First-principles data

[PET-OMat-S (machine-learned potential)] Zn6S2SeTe3 (Cm, no. 8), S_i× center, 36 atoms per supercell, pure elements as reference: formation enthalpy = 0.8 eV
[SevenNet-0 (machine-learned potential)] Y2IrPdC (P4/mmm, no. 123), v_Ir× center, 40 atoms per supercell, pure elements as reference: formation enthalpy = 3.1 eV
[OFR2] YZr11 (P6/mmm, no. 191), v_Zr× center (next to 11 Zr), 36-atom supercell, Zr-rich conditions (remark: doubtful: it includes the strain energy of another functional's geometry): formation enthalpy = 1.3 eV
[DFT (r2SCAN)] RhPt2B (Pmmn), neutral Pt-on-Rh antisite, 32-atom cell, from the pure elements: formation enthalpy = 0.1 eV
[DFT (PBEsol)] In6NPSb4 (Pmm2, no. 25), v_In× center (next to 1 N), 24 atoms per supercell, pure elements as reference: formation enthalpy = 2.4 eV
[PET-OMat-S (machine-learned potential)] HfZr5C5 (P-1, no. 2), v_Zr× center (site 1 of 3), 33 atoms per supercell, pure elements as reference: formation enthalpy = 5.0 eV
[rMS-RPBEl] CaLaPd2As2 (P-3m1, no. 164), v_Ca× center, 24 atoms per supercell, pure elements as reference (remark: doubtful: it includes the strain energy of another functional's geometry): formation enthalpy = 3.9 eV
[DFT (r2SCAN)] Ba2Ga3Al4Ge (P-4m2, no. 115), Ga_i× center, 40 atoms per supercell, pure elements as reference: formation enthalpy = 2.3 eV